Calculated properties

When a (110)-oriented surface of orthorhombic BaPd3Au2 (space group #65) is calculated with r2SCAN meta-GGA, the surface energy γ is 1.10 J/m^2.
When γ-magnesium hydride is calculated with r2SCAN+rVV10, the heat of formation is -0.28 eV atom⁻¹. Experimentally, MgH2 (rutile, P42/mnm) has a formation enthalpy of -75.3 kJ/mol.
We ran vdW-DF3-opt2 on rhombohedral InSbTe3 (space group #160) and found that its mass density is 6.49 g/cc and its formation energy ΔEcp relative to the most competing phases is 9 meV/atom.
When hexagonal BaZnBe2O4 (space group #190) is calculated with HSE06 hybrid DFT, the theoretical lowest direct bandgap is 4.38 eV and the theoretical Eg^SOC is 4.36 eV.
We ran r2SCAN meta-GGA on Hf36Sn18SbP17 (space group P-3m1) and found that its heat of formation is -0.85 eV atom⁻¹.
When a (130)-oriented surface of orthorhombic Nb4GaC2 (space group #63) is calculated with RPBE, the DFT-RPBE adsorption energy E_ads of H is -1.15 eV.
When rhombohedral lithium hexafluorogallate (space group #146) is calculated with r2SCAN+rVV10, the bulk modulus K is 71 GPa.
We ran DFT (PBEsol) on the (11-28) surface of MoCoP2 (space group P63/mmc) (no spin) and found that its surface energy γ is 2.12 J/m^2.
When GdAu2 (space group I4/mmm) is calculated with r2SCAN meta-GGA, the G-modulus is 33 GPa and the modulus of elasticity in tension is 90 GPa.
We ran HSE06 hybrid DFT on rhombohedral Ag8Ga7RhO16 (space group #166) and found that its cell volume per atom is 12.1 Å^3/atom.
We ran BEEF-vdW, on RPBE's structures on a (100)-oriented surface of A15 Mo3Ga (space group #223) and found that its BEEF-vdW-computed energy of adsorption for CO is -1.84 eV.
We ran r2SCAN+rVV10 on a (010)-oriented surface of orthorhombic HfZr2O (space group #52) and found that its work function φ is 4.21 eV.
When rhombohedral ordered AlSb0.5P0.5 (space group #160) is calculated with r2SCAN+rVV10, the G-modulus is 40 GPa and the modulus of elasticity in tension is 100 GPa.
When triclinic Ca32Ti7SnN32 (space group #1) is calculated with r2SCANh, the theoretical VBM–CBM gap is 2.46 eV.
When the (010) surface of YMg4Ga2 (space group Cmmm) is calculated with r2SCAN meta-GGA (remark: on (010), next to Mg), the dissociative adsorption barrier of gas-phase H2 (r2SCAN) is 0.945 eV, the energy of dissociatively adsorbed H2 with adjacent fragments, using the r²SCAN functional is -0.49 eV and the r2SCAN TS energy for H2 dissociation relative to the gas-phase molecule and clean surface is 0.94 eV.
We ran HSE06 hybrid DFT on monoclinic HfTeSe4 (space group #10) and found that its theoretical lowest direct bandgap is 1.25 eV.
When a (001)-oriented surface of orthorhombic Ti2NbSi (space group #63) is calculated with r2SCAN meta-GGA, the surface energy γ is 2.48 J/m^2.
When monoclinic PrSbO4 (space group #14) is calculated with r2SCAN meta-GGA, the mass density is 6.68 g/cc and the formation energy ΔEcp relative to the most competing phases is -54 meV/atom.
We ran r2SCAN meta-GGA on cubic Zr7N8 (space group #225) and found that its bulk modulus K is 235 GPa.
We ran r2SCAN meta-GGA on cubic Hf6Pd7Ga16 (space group #225) and found that its cell volume per atom is 16.2 Å^3/atom.
We ran r2SCAN meta-GGA on orthorhombic CaPdCu (space group #62) and found that its G-modulus is 27 GPa and its modulus of elasticity in tension is 73 GPa.
We ran r2SCAN meta-GGA on a (10-12)-oriented surface of hexagonal Sc4SnN3 (space group #194) and found that its work function φ is 3.08 eV.
We ran r2SCAN+rVV10 on a (20-21)-oriented surface of NiAs-type vanadium phosphide and found that its surface energy γ is 2.17 J/m^2.
When CaGeSe2 (space group P4/mmm) is calculated with r2SCAN+rVV10, the cell volume per atom is 24.0 Å^3/atom.
When a (110)-oriented surface of orthorhombic Ge2ON2 (space group #36) (atoms: as cut) is calculated with HSE06, as a correction to r2SCAN, the IP (HSE06) is 7.31 eV and the HSE06 electron affinity is 2.86 eV.
When the (111) surface of Ta5Nb3 (space group P4/mmm) is calculated with r2SCAN meta-GGA, the work function φ is 4.38 eV.
When Sc5Se2 (space group C2/c) is calculated with r2SCAN meta-GGA, the heat of formation is -0.97 eV atom⁻¹.
When tetragonal SrNi2Si2N (space group #139) is calculated with r2SCAN meta-GGA, the G-modulus is 62 GPa and the modulus of elasticity in tension is 161 GPa.
When rhombohedral In3Se4 (space group #166) is calculated with r2SCAN+rVV10, for its lowest face, the E_surf is 0.14 J/m^2 and the work function Φ is 5.17 eV.
We ran r2SCAN meta-GGA on rhombohedral neodymium aluminate (remark: 4f moments left out) and found that its magnetization M is 0.00 μB/atom.
When monoclinic Li4Sr3Si2N6 (space group #12) is calculated with r2SCAN meta-GGA, the magnetization M is 0.00 μB/atom.
When TaFeGe (space group Pnma) is calculated with DFT (PBEsol), the G-modulus is 101 GPa and the modulus of elasticity in tension is 264 GPa.